crystal & space group & case & theory & remark & formation energy [eV atom⁻¹] \\
\hline
orthorhombic Ge2 Se2 Sn1 Te1 & No. 36 & - & TPSS & doubtful: it includes the strain energy of another functional's geometry & -0.24 \\
monoclinic Pt3 S9 Se1 Sn2 & No. 8 & - & r²SCAN & doubtful: it includes the strain energy of another functional's geometry & -0.48 \\
tetragonal Ni2 Pd5 & No. 139 & - & SevenNet-0 (machine-learned potential) & - & 0.02 \\
monoclinic In1 Sb1 Te2 & No. 11 & atomically thin sheet, 1L & BEEF-vdW & - & -0.11 \\
tetragonal Be1 Hg2 Pb1 S4 & No. 111 & - & MACE-MPA-0 (machine-learned potential) & - & -0.33 \\
orthorhombic C1 N2 Ti3 & No. 63 & - & HSE & doubtful: it includes the strain energy of another functional's geometry & -1.61 \\
orthorhombic Ca1 Ga5 Pd1 Pt1 & No. 44 & - & OFR2 & doubtful: it includes the strain energy of another functional's geometry & -0.57 \\
orthorhombic Cu1 Se3 Tl1 Zr1 & No. 63 & - & HSE & - & -1.03 \\